Rh substituting for Zr in amorphous Ru50Zr50 (mean over sites) was studied in DFT-r2SCAN (remark: this method missed its lab check; a learned potential made the glass; some hops end in hardly any well; only 1 site gave a value; sites were chosen for an easy hop of the host's atom), where its vacancy-assisted diffusion activation energy measured from the Zr self-diffusion value (difference of migration barriers, less the binding to the vacancy) equals 0.12 eV.